We ran ωB97M-V//r²SCAN+rVV10 on the reaction O-H* + AlMe2(OiPr) → O-AlMe2* + iPrOH (AlMe2(OiPr) = isopropoxodimethylaluminium) at a full inhibitor layer of (dimethylamino)trimethylsilane (bound by SiMe3(NMe2) + H* → SiC3H9* + C2H7N; 2.8 per nm²), less one molecule per cell, on amorphous SiO2 with 4.1 OH per nm² (1.45 nm² cell) (remark: not checked against measurements; from a constrained structure, not a true saddle; one patch of a glass that a learned potential made; the slab has a lower form; the true top may be higher) and found that its transition-state level, with the zero of energy at the separated reactants is -0.86 eV and its activation barrier from the adsorbed state is 0.29 eV.